First-principles data

When SrMgZn (P-62m) is calculated with r²SCAN, the volume magnetization μ_0M is 0.030 T and the spin polarization P at the Fermi energy is 10 %. When tetragonal Pt₁₂Ni₃Fe (P4/mmm, #123) is calculated with r²SCAN, the volume magnetization μ_0M is 0.48 T and the spin polarization P at the Fermi energy is -29 %. When Pb2IrF8 (C2/m) is calculated with r²SCAN, the volume magnetization μ_0M is 0.065 T. When cubic GaV₆As (Pm3̄, #200) is calculated with r²SCAN, the volume magnetization μ_0M is 0.12 T and the spin polarization P at the Fermi energy is -39 %.